NiCaF6 (space group No. 163); r2SCAN; calculated density: 3.37 g/cm³; cohesive energy of the solid: 4.18 eV/atom
MoKOCl4 (space group No. 75); r2SCAN+U+rVV10; calculated density: 2.75 g/cm³; formation energy with respect to competing phases: 27 meV/atom
Hg2FeWO6 (space group P-1); r2SCAN+U; calculated density: 6.32 g/cm³; formation energy with respect to competing phases: 100 meV/atom
CeIr2Al5 (space group Immm); r2SCAN; calculated density: 7.55 g/cm³; formation energy with respect to competing phases: 73 meV/atom; cohesive energy of the solid: 5.36 eV/atom; DOS at the Fermi level: 0.47 per eV per atom
Ti6TlBi (space group Pm-3); PBEsol; calculated density: 8.19 g/cm³; DOS at the Fermi level: 1.73 per eV per atom
NaB6 (space group Pm-3m); PBE; calculated density: 2.02 g/cm³; formation energy with respect to competing phases: 35 meV/atom; cohesive energy of the solid: 5.53 eV/atom; DOS at the Fermi level: 0.17 per eV per atom; vs lab value: NaB6 (phase not stated): density 2.12 g/cm³ (300 K, pycnometric)
Sr2BaBN3 (space group No. 123); r2SCAN; calculated density: 4.54 g/cm³; formation energy with respect to competing phases: 61 meV/atom; cohesive energy of the solid: 4.75 eV/atom
Ru3O5F (space group No. 65); PBE; calculated density: 6.80 g/cm³; formation energy with respect to competing phases: 33 meV/atom; cohesive energy of the solid: 5.17 eV/atom; DOS at the Fermi level: 0.43 per eV per atom